Computed values

When CCCHCHCCC adsorbed on the Ru(0001) surface is calculated with rev-vdW-DF2, the shortest C–Ru bond length between adsorbate and surface is 1.97 angstrom, the maximum C-C bond length within the adsorbate is 1.44 angstrom and the longest C-H bond length in the adsorbate is 1.10 angstrom.